Simulation summary

crystal & space group & functional & N(E) within ~0.2 eV of EF [states/eV per atom] & spin polarization ratio near the Fermi energy [%] & Hill-averaged shear modulus GH [GPa] & Hill-averaged Young's modulus [GPa] & c11 [GPa] & c12 [GPa] \\
\hline
RhCo7 & Fm-3m & PBEsol & 1.270 & -57.61 & 116.2 & 299.6 & 330.7 & 190.3 \\